Computed values

Compound; Symmetry; System; Functional; Remark; Result
clean Ru(0001); -; "reaction Hf(NEtMe)4 → C12H31HfN4* + H* (by C-H scission; Hf(NEtMe)4 = tetrakis(ethylmethylamido)hafnium) at a full inhibitor layer of (dimethylamino)trimethylsilane (bound by SiMe3(NMe2) → SiC5H14N* + ½ H2; 1.9 per nm²), less one molecule per cell,, 1.57 nm² supercell"; rev-vdW-DF2//r2SCAN+rVV10; "not checked against measurements; an unconfirmed saddle; the inhibitors move aside, over an unknown barrier"; "apparent barrier (transition state vs. separated reactants) -1.70 eV; reaction barrier from the adsorbed state 0.43 eV; inhibitor-induced shift in transition-state energy (inhibited minus uninhibited surface, each at its best site) 1.00 eV"
gas-phase dissociative ionization e⁻ + Ni(OH)(acac) → Ni(OH) + acac⁺ (rearranged) + 2 e⁻; -; acac: acetylacetonato; r2SCAN-D4//ωB97X-D3(BJ); not checked against measurements; thermodynamic threshold (T = 0 K) 12.82 eV
monolayer of HfS₂ atop a polar Ga₂S₃ monolayer isostructural with α-In₂Se₃; -; 1×1/1×1 interface, polar sheet strained to commensurability, its P toward HfS₂, contact on its CN = 4 side; HSE06 on r2SCAN+rVV10 geometries; not checked against measurements; "valence-band maximum (VBM) aligned to the vacuum above the slab (at a fraction 0.31 of the Γ→M line) -5.935 eV; layer-resolved VBM weight (layer 1, numbered bottom to top) 100 %; layer-resolved VBM weight (layer 2, numbered bottom to top) 0.00 %; EC(M) − E_vac,top -4.944 eV; proportion of the conduction-band-edge state localised in layer 1 from the bottom 1 %; proportion of the conduction-band-edge state localised in layer 2 from the bottom 99 %"
amorphous InGaZnO₄ generated with a cooling rate of 3 K/ps; -; "In atom (neighbours O at 2.12, 2.12, 2.16, 2.16, 2.18 and 2.57 Å; nearest metal Ga at 2.86 Å; 4.51 Å from the defect) at an O vacancy (charge +1; the missing O was bonded to 1 In, 1 Ga and 2 Zn; nearest metals Ga at 1.9 Å, Zn at 2.0 Å, Zn at 2.3 Å, In at 2.5 Å and Zn at 3.0 Å)"; DFT (r2SCAN); "a learned potential made the glass; this form is never the stable one in HSE06"; "site-projected s spin magnetisation (PAW sphere) 0.003 electrons; atomic p spin population (PAW sphere) 0.001 electrons; spin-up minus spin-down d occupation in the atom's PAW sphere 0.000 electrons"
wurtzite-structure Al₀.₇₅Sc₀.₂₅N with 8.33% of its cation sites occupied by In; -; fully relaxed, single Al₃₂Sc₁₂In₄N₄₈ SQS, single domain; r2SCAN+rVV10; -; "clamped-ion piezoelectric constant e33 -0.55 C m⁻²; internal-strain term of e33 2.62 C m⁻²; clamped-ion elastic stiffness constant c33 382 GPa"
bcc Mo(211) with one adsorbed Ta atom per cell; -; 146 Å² surface cell; LAK + Boltzmann transport; the same calculation in r2SCAN missed its lab check; "diffuse scattering fraction 1 - p (0 for specular scattering) 0.614; surface-scattering contribution to the resistivity–thickness product per surface, thick-film limit, averaged over current directions 7.28 μΩ cm nm; one surface's contribution to (ρ − ρ0)d in a thick film with current along [11̄1̄] 6.74 μΩ cm nm; one surface's contribution to (ρ − ρ0)d in a thick film with current along [011̄] 7.83 μΩ cm nm; σd (diffuse scattering, per defect) 36.5 Å²; defect-induced increase in the resistivity-thickness product, scaled to a defect density of 1 nm⁻² 4.33 μΩ cm nm"
bixbyite In₂O₃; No. 206; nitrogen–nitrogen complex (N(O)–N(O)), charge-state-specific ground-state geometry; hybrid DFT (HSE06); "the supercell may bias an open shell's anisotropy; not checked against measurements"; "thermodynamic transition level ε(+3/+2) relative to the valence band maximum at a hydrostatic volumetric strain of -1.5% 1.552 eV; thermodynamic transition level ε(+3/+2) relative to the valence band maximum at a hydrostatic volumetric strain of +1.5% 1.768 eV; (+3/+2) transition level above the valence band maximum under -2% biaxial (001) in-plane strain, for the lowest-energy orientation 1.396 eV; (+3/+2) transition level above the valence band maximum under +2% biaxial (001) in-plane strain, for the lowest-energy orientation 1.740 eV; Fermi level above EV at which the stable charge state changes between +3 and +2, for the lowest-energy defect orientation at -1% strain under uniaxial stress along [110] 1.617 eV; Fermi level above EV at which the stable charge state changes between +3 and +2, for the lowest-energy defect orientation at +1% strain under uniaxial stress along [110] 1.677 eV"
isolated Li⁰–Re⁰ atom pair; -; lowest-lying state found, classical elastic scattering, repulsive part of the interaction, Li initially at rest, vs. Re lab kinetic energy; scalar-relativistic r2SCAN; not checked against measurements; "elastic stopping cross section at 2783 eV 402 eV Å²; elastic stopping cross section at 8349 eV 659 eV Å²; elastic stopping cross section at 27831 eV 1000 eV Å²; elastic stopping cross section at 83493 eV 1270 eV Å²"